Computed values

* yttrium platinum oxide Y₅Pt₂O₁₂ in C2/m: DFT-r2SCAN 4d-projected local density of states at the Fermi level per eV per yttrium atom 0.033, 5d-projected local density of states at the Fermi level per eV per platinum atom 1.03, 2p-projected local density of states at the Fermi level per eV per oxygen atom 0.26
* Ti-Ag-Al compound Ti₂AgAl in P4/mmm: DFT-r2SCAN 3d-projected local density of states at the Fermi level per eV per titanium atom 0.88, 4d-projected local density of states at the Fermi level per eV per silver atom 0.091, 3p-projected local density of states at the Fermi level per eV per aluminum atom 0.27
* La3Ru in Pnma: DFT-r2SCAN 5d-projected local density of states at the Fermi level per eV per lanthanum atom 0.95, 4f-projected local density of states at the Fermi level per eV per lanthanum atom 0.089, 4d-projected local density of states at the Fermi level per eV per ruthenium atom 0.42
* Sr2Zn7In in P-4m2: DFT-r2SCAN 4d-projected local density of states at the Fermi level per eV per strontium atom 0.83, 3d-projected local density of states at the Fermi level per eV per zinc atom 0.008, 5s-projected local density of states at the Fermi level per eV per indium atom 0.048, 5p-projected local density of states at the Fermi level per eV per indium atom 0.54
* Th2CmO6 in P-3m1: DFT-r2SCAN 6d-projected local density of states at the Fermi level per eV per thorium atom 0.010, 5f-projected local density of states at the Fermi level per eV per thorium atom 0.014, Cm 6d partial density of states at the Fermi level per eV per Cm atom 0.027, Cm 5f partial density of states at the Fermi level per eV per Cm atom 0.65, 2p-projected local density of states at the Fermi level per eV per oxygen atom 0.16
* silver(II) oxide in P4₂/mmc: DFT-r2SCAN 4d-projected local density of states at the Fermi level per eV per silver atom 0.35, 2p-projected local density of states at the Fermi level per eV per oxygen atom 0.44
* silver platinum oxide AgPtO₃ in R3̄: DFT-r2SCAN 4d-projected local density of states at the Fermi level per eV per silver atom 0.57, 5d-projected local density of states at the Fermi level per eV per platinum atom 0.59, 2p-projected local density of states at the Fermi level per eV per oxygen atom 0.43
* Zr-Zn-Ga compound Zr₃Zn₂Ga₄ in C2/m: DFT-r2SCAN 4d-projected local density of states at the Fermi level per eV per zirconium atom 0.58, 3d-projected local density of states at the Fermi level per eV per zinc atom 0.011, 4s-projected local density of states at the Fermi level per eV per gallium atom 0.009, 4p-projected local density of states at the Fermi level per eV per gallium atom 0.089
* TiTa4Ir5 in P4/mmm: DFT-r2SCAN 3d-projected local density of states at the Fermi level per eV per titanium atom 0.91, 5d-projected local density of states at the Fermi level per eV per tantalum atom 0.84, 5d-projected local density of states at the Fermi level per eV per iridium atom 0.34
* Y₄P₂Se in R3̄m: r²SCAN+rVV10 4d-projected local density of states at the Fermi level per eV per yttrium atom 0.59, 3p-projected local density of states at the Fermi level per eV per phosphorus atom 0.043, 4p-projected local density of states at the Fermi level per eV per selenium atom 0.060
* Ti3GaC in P4/mbm: DFT-r2SCAN 3d-projected local density of states at the Fermi level per eV per titanium atom 0.83, 4s-projected local density of states at the Fermi level per eV per gallium atom 0.004, 4p-projected local density of states at the Fermi level per eV per gallium atom 0.041, 2p-projected local density of states at the Fermi level per eV per carbon atom 0.038
* Ti-Rh-Ir compound Ti₅Rh₄Ir in P4/mmm: DFT-r2SCAN 3d-projected local density of states at the Fermi level per eV per titanium atom 1.14, 4d-projected local density of states at the Fermi level per eV per rhodium atom 0.42, 5d-projected local density of states at the Fermi level per eV per iridium atom 0.29